Simulation summary

Formula	Case	Functional	Remark	Arrhenius activation energy of the reaction from the adsorbed state at 250 °C [eV]	log₁₀ of the Arrhenius prefactor for the surface reaction starting from the adsorbed state, in s⁻¹, at 250 °C	log10 of the rate constant from the adsorbed state in s⁻¹ at 250 °C	log10 of the reverse rate constant in s⁻¹ at 250 °C	log10 of the reactive uptake coefficient at 250 °C
amorphous SiO2 with 4.1 OH/nm²	reaction [C2F3O2]* + Hf(NMe2)4 → NMe2* + [C2F3O2]Hf(NMe2)3 (Hf(NMe2)4 = tetrakis(dimethylamido)hafnium) at a full inhibitor layer of CF3COOH (bound by CF3COOH + OH* → C2O2F3* + H2O; 3.4 per nm²), less one molecule per cell,, 1.45 nm² cell, gas at 10 Pa	transition-state theory on r2SCAN+rVV10	not checked against measurements; a higher saddle may lie on the way; an unconfirmed saddle; one patch of a glass that a learned potential made; the slab has a lower form; with estimated vibrations	0.10	9.9	8.9	6.1	-4.5